Task: estimate the r2SCAN+rVV10 result for KNaCa3Co8Ge8 (space group I4mm) (remark: the magnetic order is undecided).
Answer: largest atomic moment 0.54 μB, magnetisation 0.00 T, size of the spin polarisation at Fermi level 0.00 % and lead of parallel spins over the best other order -1 meV per magnetic atom

Q: What does r²SCAN give for monoclinic Nd₇ThRu₈O₂₄ (space group Pm) (remark: 4f moments left out; the magnetic order is undecided)?
A: The largest atomic moment is 0.57 μB, the magnetisation is 0.00 T, the size of the spin polarisation at Fermi level is 0.00 % and the lead of parallel spins over the best other order is -6 meV per magnetic atom.

When Pd2MnAl (phase not stated) is measured, the ordered moment is 4.4 μB (for Mn, disordered, neutron diffraction).
Q: What does r²SCAN give for Heusler Pd₂MnAl (remark: the magnetic order is undecided)?
A: The largest atomic moment is 4.08 μB, the magnetisation is 0.88 T, the size of the spin polarisation at Fermi level is 19 % and the lead of parallel spins over the best other order is 0.0 meV per magnetic atom.

Task: estimate the r2SCAN+U+rVV10 result for α-Cu3V2O8 (space group P-1).
Answer: largest atomic moment 0.72 μB, magnetisation 0.00 T and lead of parallel spins over the best other order -5 meV per magnetic atom